Computed values

isolated Fe⁰–Ta⁰ atom pair, lowest state found, φ defined by V(r) = (Z_1Z_2e²/4πε_0r)φ(r) / scalar-relativistic r2SCAN (remark: not checked against measurements) / ratio of the interatomic potential to the unscreened nuclear Coulomb repulsion at 0.3 Å 0.114 / ratio of the interatomic potential to the unscreened nuclear Coulomb repulsion at 0.35 Å 0.0882 / ratio of the interatomic potential to the unscreened nuclear Coulomb repulsion at 0.4 Å 0.0681 / ratio of the interatomic potential to the unscreened nuclear Coulomb repulsion at 0.45 Å 0.0531 / ratio of the interatomic potential to the unscreened nuclear Coulomb repulsion at 0.5 Å 0.0421 / ratio of the interatomic potential to the unscreened nuclear Coulomb repulsion at 0.6 Å 0.0271
isolated Se⁰–Re⁰ atom pair, lowest state found, φ defined by V(r) = (Z_1Z_2e²/4πε_0r)φ(r) / scalar-relativistic r2SCAN (remark: not checked against measurements; lacks spin-orbit coupling, which matters here) / ratio of the interatomic potential to the unscreened nuclear Coulomb repulsion at 1 Å 0.00541 / ratio of the interatomic potential to the unscreened nuclear Coulomb repulsion at 1.1 Å 0.00376 / ratio of the interatomic potential to the unscreened nuclear Coulomb repulsion at 1.2 Å 0.00260 / ratio of the interatomic potential to the unscreened nuclear Coulomb repulsion at 1.3 Å 0.00177 / ratio of the interatomic potential to the unscreened nuclear Coulomb repulsion at 1.4 Å 0.00115 / ratio of the interatomic potential to the unscreened nuclear Coulomb repulsion at 1.5 Å 0.000710
an isolated pair of neutral Zn and Ta atoms, lowest electronic state found, the interaction energy over the bare nuclei's repulsion / scalar-relativistic r2SCAN (remark: not checked against measurements; lacks spin-orbit coupling, which matters here) / ratio of the interatomic potential to the unscreened nuclear Coulomb repulsion at 1.6 Å 0.000577 / ratio of the interatomic potential to the unscreened nuclear Coulomb repulsion at 1.8 Å 0.000272 / ratio of the interatomic potential to the unscreened nuclear Coulomb repulsion at 2 Å 0.000106 / ratio of the interatomic potential to the unscreened nuclear Coulomb repulsion at 2.2 Å 1.2e-05 / ratio of the interatomic potential to the unscreened nuclear Coulomb repulsion at 2.4 Å -3.29e-05 / ratio of the interatomic potential to the unscreened nuclear Coulomb repulsion at 2.6 Å -4.79e-05
isolated C⁰–Lu⁰ atom pair, lowest state found, φ defined by V(r) = (Z_1Z_2e²/4πε_0r)φ(r) / scalar-relativistic r2SCAN (remark: not checked against measurements) / ratio of the interatomic potential to the unscreened nuclear Coulomb repulsion at 1.1 Å 0.00393 / ratio of the interatomic potential to the unscreened nuclear Coulomb repulsion at 1.2 Å 0.00235 / ratio of the interatomic potential to the unscreened nuclear Coulomb repulsion at 1.3 Å 0.00126 / ratio of the interatomic potential to the unscreened nuclear Coulomb repulsion at 1.4 Å 0.000486 / ratio of the interatomic potential to the unscreened nuclear Coulomb repulsion at 1.5 Å -6.65e-05 / ratio of the interatomic potential to the unscreened nuclear Coulomb repulsion at 1.6 Å -0.000456
isolated I⁰–Xe⁰ atom pair, lowest state found, φ defined by V(r) = (Z_1Z_2e²/4πε_0r)φ(r) / scalar-relativistic r2SCAN (remark: not checked against measurements) / ratio of the interatomic potential to the unscreened nuclear Coulomb repulsion at 0.35 Å 0.0867 / ratio of the interatomic potential to the unscreened nuclear Coulomb repulsion at 0.4 Å 0.0694 / ratio of the interatomic potential to the unscreened nuclear Coulomb repulsion at 0.45 Å 0.0560 / ratio of the interatomic potential to the unscreened nuclear Coulomb repulsion at 0.5 Å 0.0459 / ratio of the interatomic potential to the unscreened nuclear Coulomb repulsion at 0.6 Å 0.0306 / ratio of the interatomic potential to the unscreened nuclear Coulomb repulsion at 0.7 Å 0.0215
isolated Se⁰–Hf⁰ atom pair, lowest state found, φ defined by V(r) = (Z_1Z_2e²/4πε_0r)φ(r) / scalar-relativistic r2SCAN (remark: not checked against measurements; lacks spin-orbit coupling, which matters here) / ratio of the interatomic potential to the unscreened nuclear Coulomb repulsion at 1 Å 0.00542 / ratio of the interatomic potential to the unscreened nuclear Coulomb repulsion at 1.1 Å 0.00379 / ratio of the interatomic potential to the unscreened nuclear Coulomb repulsion at 1.2 Å 0.00265 / ratio of the interatomic potential to the unscreened nuclear Coulomb repulsion at 1.3 Å 0.00186 / ratio of the interatomic potential to the unscreened nuclear Coulomb repulsion at 1.4 Å 0.00127 / ratio of the interatomic potential to the unscreened nuclear Coulomb repulsion at 1.5 Å 0.000811
an isolated pair of neutral Li and Ir atoms, lowest electronic state found, the interaction energy over the bare nuclei's repulsion / scalar-relativistic r2SCAN (remark: not checked against measurements; lacks spin-orbit coupling, which matters here) / ratio of the interatomic potential to the unscreened nuclear Coulomb repulsion at 0.7 Å 0.0254 / ratio of the interatomic potential to the unscreened nuclear Coulomb repulsion at 0.8 Å 0.0172 / ratio of the interatomic potential to the unscreened nuclear Coulomb repulsion at 0.9 Å 0.0116 / ratio of the interatomic potential to the unscreened nuclear Coulomb repulsion at 1 Å 0.00779 / ratio of the interatomic potential to the unscreened nuclear Coulomb repulsion at 1.1 Å 0.00524 / ratio of the interatomic potential to the unscreened nuclear Coulomb repulsion at 1.2 Å 0.00359
isolated Cd⁰–Re⁰ atom pair, lowest state found, φ defined by V(r) = (Z_1Z_2e²/4πε_0r)φ(r) / scalar-relativistic r2SCAN (remark: not checked against measurements) / ratio of the interatomic potential to the unscreened nuclear Coulomb repulsion at 0.9 Å 0.00748 / ratio of the interatomic potential to the unscreened nuclear Coulomb repulsion at 1 Å 0.00516
isolated Si⁰–Au⁰ atom pair, lowest state found, φ defined by V(r) = (Z_1Z_2e²/4πε_0r)φ(r) / scalar-relativistic r2SCAN (remark: not checked against measurements) / ratio of the interatomic potential to the unscreened nuclear Coulomb repulsion at 1.2 Å 0.00365 / ratio of the interatomic potential to the unscreened nuclear Coulomb repulsion at 1.3 Å 0.00241 / ratio of the interatomic potential to the unscreened nuclear Coulomb repulsion at 1.4 Å 0.00153 / ratio of the interatomic potential to the unscreened nuclear Coulomb repulsion at 1.5 Å 0.000901 / ratio of the interatomic potential to the unscreened nuclear Coulomb repulsion at 1.6 Å 0.000449 / ratio of the interatomic potential to the unscreened nuclear Coulomb repulsion at 1.8 Å -0.000103
an isolated pair of neutral Cr and Sb atoms, lowest electronic state found, the interaction energy over the bare nuclei's repulsion / scalar-relativistic r2SCAN (remark: not checked against measurements) / ratio of the interatomic potential to the unscreened nuclear Coulomb repulsion at 0.7 Å 0.0246 / ratio of the interatomic potential to the unscreened nuclear Coulomb repulsion at 0.8 Å 0.0175 / ratio of the interatomic potential to the unscreened nuclear Coulomb repulsion at 0.9 Å 0.0128 / ratio of the interatomic potential to the unscreened nuclear Coulomb repulsion at 1 Å 0.00946 / ratio of the interatomic potential to the unscreened nuclear Coulomb repulsion at 1.1 Å 0.00691 / ratio of the interatomic potential to the unscreened nuclear Coulomb repulsion at 1.2 Å 0.00494
isolated Li⁰–Zr⁰ atom pair, lowest state found, φ defined by V(r) = (Z_1Z_2e²/4πε_0r)φ(r) / scalar-relativistic r2SCAN (remark: not checked against measurements; r2SCAN's free Zr atom has a configuration that isn't the lowest in CCSD(T)) / ratio of the interatomic potential to the unscreened nuclear Coulomb repulsion at 0.6 Å 0.0610 / ratio of the interatomic potential to the unscreened nuclear Coulomb repulsion at 0.7 Å 0.0443 / ratio of the interatomic potential to the unscreened nuclear Coulomb repulsion at 0.8 Å 0.0328 / ratio of the interatomic potential to the unscreened nuclear Coulomb repulsion at 0.9 Å 0.0242 / ratio of the interatomic potential to the unscreened nuclear Coulomb repulsion at 1 Å 0.0177 / ratio of the interatomic potential to the unscreened nuclear Coulomb repulsion at 1.1 Å 0.0128
an isolated pair of neutral K and Ti atoms, lowest electronic state found, the interaction energy over the bare nuclei's repulsion / scalar-relativistic r2SCAN (remark: not checked against measurements) / ratio of the interatomic potential to the unscreened nuclear Coulomb repulsion at 0.5 Å 0.0736 / ratio of the interatomic potential to the unscreened nuclear Coulomb repulsion at 0.6 Å 0.0529 / ratio of the interatomic potential to the unscreened nuclear Coulomb repulsion at 0.7 Å 0.0377
an isolated pair of neutral Ba and Lu atoms, lowest electronic state found, the interaction energy over the bare nuclei's repulsion / scalar-relativistic r2SCAN (remark: not checked against measurements) / ratio of the interatomic potential to the unscreened nuclear Coulomb repulsion at 0.4 Å 0.0590 / ratio of the interatomic potential to the unscreened nuclear Coulomb repulsion at 0.45 Å 0.0456 / ratio of the interatomic potential to the unscreened nuclear Coulomb repulsion at 0.5 Å 0.0361 / ratio of the interatomic potential to the unscreened nuclear Coulomb repulsion at 0.6 Å 0.0235 / ratio of the interatomic potential to the unscreened nuclear Coulomb repulsion at 0.7 Å 0.0156 / ratio of the interatomic potential to the unscreened nuclear Coulomb repulsion at 0.8 Å 0.0105
an isolated pair of neutral Kr and Ru atoms, lowest electronic state found, the interaction energy over the bare nuclei's repulsion / scalar-relativistic r2SCAN (remark: not checked against measurements) / ratio of the interatomic potential to the unscreened nuclear Coulomb repulsion at 1.4 Å 0.00203 / ratio of the interatomic potential to the unscreened nuclear Coulomb repulsion at 1.5 Å 0.00144 / ratio of the interatomic potential to the unscreened nuclear Coulomb repulsion at 1.6 Å 0.00102 / ratio of the interatomic potential to the unscreened nuclear Coulomb repulsion at 1.8 Å 0.000489 / ratio of the interatomic potential to the unscreened nuclear Coulomb repulsion at 2 Å 0.000237 / ratio of the interatomic potential to the unscreened nuclear Coulomb repulsion at 2.2 Å 0.000133
isolated V⁰–Pt⁰ atom pair, lowest state found, φ defined by V(r) = (Z_1Z_2e²/4πε_0r)φ(r) / scalar-relativistic r2SCAN (remark: not checked against measurements; r2SCAN's free V atom has a configuration that isn't the lowest in CCSD(T); lacks spin-orbit coupling, which matters here) / ratio of the interatomic potential to the unscreened nuclear Coulomb repulsion at 1.6 Å 0.000161 / ratio of the interatomic potential to the unscreened nuclear Coulomb repulsion at 1.8 Å -0.000160 / ratio of the interatomic potential to the unscreened nuclear Coulomb repulsion at 2 Å -0.000298
isolated Zr⁰–Tc⁰ atom pair, lowest state found, φ defined by V(r) = (Z_1Z_2e²/4πε_0r)φ(r) / scalar-relativistic r2SCAN (remark: not checked against measurements; r2SCAN's free Zr atom has a configuration that isn't the lowest in CCSD(T); r2SCAN's free Tc atom has a configuration that isn't the lowest in CCSD(T)) / ratio of the interatomic potential to the unscreened nuclear Coulomb repulsion at 1.6 Å 9.91e-05 / ratio of the interatomic potential to the unscreened nuclear Coulomb repulsion at 1.8 Å -0.000239 / ratio of the interatomic potential to the unscreened nuclear Coulomb repulsion at 2 Å -0.000346